First-principles data

We ran r2SCAN on r2SCAN+rVV10 geometries on a free-standing HfO2 slab (parent phase: polar orthorhombic Pca21, orientation: (001), cation layers: 6) (polar axis c, 1×2 cell, with 2 × (OH⁻ added on the positive face and H⁺ added on the negative face), doped with 2 In for Hf and 1 O vacancy per 52 Å² cell, dopants in the middle layers) (remark: not checked against measurements) and found that its solution energy (taking up bixbyite In2O3 and giving off monoclinic HfO2) is 0.115 eV per In.